Simulation summary

CeMnPuO6 (#102); r2SCAN+U; hull distance 224 meV atom⁻¹; D_calc 7.10 g cm⁻³
CsO3 (P21/c); r2SCAN; shortest O–O bond length 1.34 Å; Cs–O nearest-neighbor distance 3.13 Å
UNpIr6 (#123); r2SCAN; orbital-resolved DOS at EF for U 6d (eV⁻¹ per U atom) 0.15; orbital-resolved DOS at EF for U 5f (eV⁻¹ per U atom) 0.74; orbital-resolved DOS at EF for Np 6d (eV⁻¹ per Np atom) 0.13; orbital-resolved DOS at EF for Np 5f (eV⁻¹ per Np atom) 0.74; orbital-resolved DOS at EF for Ir 5d (eV⁻¹ per Ir atom) 0.40
C10H18CdO9 (#15); r2SCAN+rVV10; EFG tensor eigenvalue Vzz for Cd 1.96 ×10²¹ V/m²; electric field gradient asymmetry η at the cadmium nucleus 0.40
Ce9YO20 (P-1); r2SCAN; 5d orbital population per Ce atom (occupied states) 1.3; occupied Ce 5d band center relative to the Fermi level -2.47 eV; 4f orbital population per Ce atom (occupied states) 0.9; occupied Ce 4f band center relative to the Fermi level -0.94 eV; 4d orbital population per Y atom (occupied states) 1.1; occupied Y 4d band center relative to the Fermi level -2.10 eV
Na3Li2ReO6 (#12); r2SCAN; Re quadrupolar coupling magnitude 218 MHz; highest Re NQR frequency 60.5 MHz
Tl5GaCl8 (#216); r2SCAN+rVV10; 6s orbital population per Tl atom (occupied states) 1.9; mean energy of the filled thallium 6s states measured from the valence band edge -3.06 eV; 6p orbital population per Tl atom (occupied states) 0.8; 4s orbital population per Ga atom (occupied states) 0.8; mean energy of the filled gallium 4s states measured from the valence band edge -8.89 eV; 4p orbital population per Ga atom (occupied states) 1.5
Ba8RhAu3 (#21); r2SCAN; plasma frequency 1.59 eV; √⟨v_F²⟩ 2.90 ×10⁵ m/s; ρλ 62.2 ×10⁻¹⁶ Ω m²; smallest intraband plasma frequency 1.45 eV; maximum plasma energy ħω_p 1.72 eV; resistivity–mean free path product along the best axis 56.2 ×10⁻¹⁶ Ω m²
Sc2Co3Zn (#166); r2SCAN; hyperbolic window width 0.00 eV; interband ε2 averaged over 800–2500 nm 34
Hf3ZnC2 (#194); r2SCAN; shear modulus of elasticity 104 GPa; Young's modulus E 254 GPa; Poisson's ratio ν 0.23; D_calc 11.5 g cm⁻³; bulk modulus 152 GPa; universal anisotropy factor AU 0.34
Ba3Pt4As4 (#71); r2SCAN; absorptive part of the interband relative permittivity at 0.5 eV 36; absorptive part of the interband relative permittivity at 0.75 eV 25; absorptive part of the interband relative permittivity at 1 eV 23; absorptive part of the interband relative permittivity at 1.25 eV 20; absorptive part of the interband relative permittivity at 1.5 eV 17; absorptive part of the interband relative permittivity at 2 eV 11
HfTiIrCu (F-43m); r2SCAN; position of the reflectivity dip 470 nm; R at the reflectance dip 28 %